At the r2SCAN with half a core hole level, an O atom (neighbours In at 2.05 Å (which has 5 O), In at 2.06 Å (5 O), In at 2.13 Å (6 O)) in In-Zn-O in the amorphous phase (In:Zn at. ratio 5:1) (non-defective cell, melt-quench realization 3, spectrum broadened by 1 eV, photon energies calibrated using the experimental ZnO peak) (remark: such values missed their lab check; a learned potential made the glass) shows an onset of the O K-edge absorption (where the cross-section reaches 0.25 Mb) of 530.83 eV, a centroid of the O K-edge absorption (over 528 to 548 eV) of 538.65 eV, a peak energy of the O K-edge absorption (1st of 3 peaks) of 533.0 eV, a peak energy of the O K-edge absorption (2nd of 3 peaks) of 535.4 eV and a peak energy of the O K-edge absorption (3rd of 3 peaks) of 545.5 eV.
At the r2SCAN with a full core hole level, an O atom (neighbours Zn at 1.98 Å (which has 4 O), In at 2.10 Å (4 O), Zn at 2.11 Å (4 O), In at 2.17 Å (5 O); 2.49 Å from the defect) at an O vacancy (charge +2; the missing O was bonded to 1 In, 1 Ga and 1 Zn; nearest metals Ga at 2.1 Å, In at 2.5 Å, Zn at 2.5 Å, In at 3.3 Å and Ga at 3.4 Å) in amorphous InGaZnO4 of low density (4.75 g/cm³) (1 eV broadening, energy scale calibrated to ZnO's measured peak) (remark: such values missed their lab check; a learned potential made the glass) shows an onset of the O K-edge absorption (where the cross-section reaches 0.25 Mb) of 531.66 eV, a centroid of the O K-edge absorption (over 528 to 548 eV) of 538.43 eV, a peak energy of the O K-edge absorption (1st of 3 peaks) of 533.9 eV, a peak energy of the O K-edge absorption (2nd of 3 peaks) of 538.9 eV and a peak energy of the O K-edge absorption (3rd of 3 peaks) of 543.5 eV.
At the LAK with a full core hole on r2SCAN geometries level, an O atom (neighbours Ga at 1.88 Å (which has 4 O), Ga at 1.88 Å (4 O), Ga at 1.97 Å (5 O)) in amorphous Ga-Zn oxide (Ga:Zn = 1:1) (defect-free, quenched sample 5, 1 eV broadening, energy scale calibrated to ZnO's measured peak) (remark: such values missed their lab check; a learned potential made the glass) shows an onset of the O K-edge absorption (where the cross-section reaches 0.25 Mb) of 532.91 eV, a centroid of the O K-edge absorption (over 528 to 548 eV) of 538.50 eV and a peak energy of the O K-edge absorption (the only peak) of 535.2 eV.
At the r2SCAN with half a core hole level, an O atom (neighbours Ga at 1.77 Å (which has 4 O), In at 2.13 Å (4 O), In at 2.14 Å (6 O); 2.95 Å from the defect) at an O vacancy (charge 0; the missing O was bonded to 3 Ga; nearest metals Ga at 1.5 Å, In at 2.2 Å, Ga at 2.8 Å, Ga at 2.9 Å and Ga at 3.4 Å) in In-Ga-O in the amorphous phase (In:Ga at. ratio 1:2) (broadening of 1 eV, energy axis shifted so the ZnO peak matches experiment) (remark: such values missed their lab check; a learned potential made the glass) shows an onset of the O K-edge absorption (where the cross-section reaches 0.25 Mb) of 531.76 eV, a centroid of the O K-edge absorption (over 528 to 548 eV) of 538.98 eV, a peak energy of the O K-edge absorption (1st of 2 peaks) of 535.0 eV and a peak energy of the O K-edge absorption (2nd of 2 peaks) of 538.0 eV.